Calculated properties

unsupported 6-cation-layer Hf₀.₅Zr₀.₅O₂ (100) slab cleaved from the monoclinic P21/c phase, Hf and Zr in alternate planes, at -3% biaxial strain, bare / PBEsol on r2SCAN+rVV10 geometries (remark: not checked against measurements) / specific surface energy (mean of both faces, relative to the equally strained crystal): 1.79 J/m2 / total energy referenced to the zero-strain bulk monoclinic phase (space group P21/c): 552.9 meV per cation / bulk energy change from the unstrained monoclinic (P21/c) phase to the parent crystal at the slab's strain: 71.5 meV per cation / absolute electrostatic potential energy difference between the vacuum regions on either side of the slab: 0.00 eV
unsupported ultrathin film of rutile-phase SnO₂ (P42/mnm) consisting of 10 cation planes parallel to (101), bare / PBEsol on r2SCAN+rVV10 geometries (remark: not checked against measurements) / specific surface energy (mean of both faces): 1.55 J/m2 / total energy referenced to the bulk rutile structure (space group P42/mnm): 263.8 meV per cation / absolute electrostatic potential energy difference between the vacuum regions on either side of the slab: 0.00 eV
a free-standing (110) film of 4 cation layers cut from tetragonal (P42/nmc) ZrO2, indexed on a 3.6 × 3.6 × 5.2 Å cell, with 2 H2O taken up on each face per 26 Å² cell / LDA on r2SCAN+rVV10 geometries (remark: the same calculation in r2SCAN+rVV10 missed its lab check) / specific surface energy (mean of both faces, relative to the crystal and free H2O at 0 K): -0.63 J/m2
unsupported 8-cation-layer HfO₂ (110) slab cleaved from the monoclinic P21/c phase, at +1.5% biaxial strain, bare / PBEsol on r2SCAN+rVV10 geometries (remark: not checked against measurements) / specific surface energy (mean of both faces, relative to the equally strained crystal): 1.48 J/m2 / total energy referenced to the zero-strain bulk monoclinic phase (space group P21/c): 466.1 meV per cation / bulk energy change from the unstrained monoclinic (P21/c) phase to the parent crystal at the slab's strain: 15.1 meV per cation / absolute electrostatic potential energy difference between the vacuum regions on either side of the slab: 0.00 eV
wurtzite AlN (10-10) slab model (space group P63mc, 2 cation layers, no substrate), bare / HSE06 on r2SCAN+rVV10 geometries (remark: not checked against measurements; it may have no barrier to the lower form; only metastable) / specific surface energy (mean of both faces): 2.19 J/m2 / formation energy E_f with respect to bulk wurtzite (P63mc): 1053.3 meV per cation / absolute electrostatic potential energy difference between the vacuum regions on either side of the slab: 0.00 eV
unsupported ultrathin film of rutile-phase TiO₂ (P42/mnm) consisting of 4 cation planes parallel to (110), 2×1 cell, with 4 H2O taken up on each face per 38 Å² cell / LDA on r2SCAN+rVV10 geometries (remark: the same calculation in r2SCAN+rVV10 missed its lab check) / specific surface energy (mean of both faces, relative to the crystal and free H2O at 0 K): -1.23 J/m2 / mean H₂O uptake energy per molecule, relative to the adsorbate-free film (negative if downhill): -1.192 eV
a free-standing (0001) film of 5 cation layers cut from α (corundum, R-3c) Ga2O3, indexed on a 5.0 × 5.0 × 13.4 Å cell, bare / r2SCAN on r2SCAN+rVV10 geometries (remark: not checked against measurements) / specific surface energy (mean of both faces): 1.27 J/m2 / energy relative to the bulk β (C2/m) phase: 369.4 meV per cation / energy of the crystal that it was cut from relative to the bulk β (C2/m) phase: 28.6 meV per cation / absolute electrostatic potential energy difference between the vacuum regions on either side of the slab: 0.00 eV
hexagonal WAl₅ (10-11) (space group P6₃22), outer planes as cut: Al/Al/Al/Al at depths of 0.0/0.3/0.6/1.0 Å, number 3 by rising energy of 3 such terminations, which differ deeper down / RPBE//rev-vdW-DF2 (remark: not checked against measurements) / specific surface energy (at mid-range chemical potentials): 1.37 J/m2
unsupported monoclinic θ-Al₂O₃(001) film (C2/m, 5 cation layers), indexed on a 11.8 × 2.9 × 5.6 Å cell, bare / r2SCAN+rVV10 (remark: not checked against measurements) / specific surface energy (mean of both faces): 2.34 J/m2 / energy relative to the bulk α (corundum, R-3c) phase: 576.5 meV per cation / energy of the crystal that it was cut from relative to the bulk α (corundum, R-3c) phase: 76.9 meV per cation / absolute electrostatic potential energy difference between the vacuum regions on either side of the slab: 0.34 eV